DFT results

We ran TASK on NaSbS (space group P21/m, no. 11) and found that its conduction-band effective mass is 0.13 m₀. We ran HSE06 on Ca2CdTeO6 (space group R3, no. 146) and found that its conduction-band effective mass is 0.41 m₀. When AgGa3As2Se2 (space group P-4m2, no. 115) is calculated with r²SCAN+D3(BJ)-ATM, the conduction-band effective mass is 0.06 m₀. When Pb3Zn3Te4Se2 (space group P1, no. 1) is calculated with rVV10 (remark: doubtful), the conduction-band effective mass is 0.27 m₀. We ran PBEsol on ordered Sr1.5Ca0.5Si0.5Ge0.5O4 (space group C2, no. 5) and found that its conduction-band effective mass is 0.41 m₀. We ran TM on RbLiZnO2 (space group P3m1) and found that its conduction-band effective mass is 0.29 m₀. When Ba2LuFeO6 (space group Fm-3m) is calculated with r²SCAN-L (remark: not the ground state), the conduction-band effective mass is 0.85 m₀. When ordered GaP0.4As0.6 (space group Imm2, no. 44) is calculated with PBEsol, the conduction-band effective mass is 0.06 m₀. When NaAg2TiF7 (space group Cm, no. 8) is calculated with LDA+U, the conduction-band effective mass is 0.72 m₀. We ran LDA on HgAlSF (space group P3m1, no. 156) and found that its conduction-band effective mass is 0.34 m₀. We ran MN15-L on Ga2AlNP2 (space group I-4m2, no. 119) and found that its conduction-band effective mass is 0.25 m₀. We ran HSE06 on CsTaTeO6 (space group P312) and found that its conduction-band effective mass is 0.64 m₀. We ran LDA on Ba4SeTe3 (space group Cmmm) (remark: doubtful) and found that its conduction-band effective mass is 0.38 m₀. When ordered Zn0.5Cd0.5AlI4 (space group P1, no. 1) is calculated with r²SCAN+D3(BJ), the conduction-band effective mass is 0.61 m₀. We ran r²SCAN on BSiGeP (space group Cc, no. 9) (remark: doubtful) and found that its conduction-band effective mass is 0.33 m₀. When TlPbTeI (space group R3m, no. 160) is calculated with WC (remark: doubtful), the conduction-band effective mass is 0.26 m₀.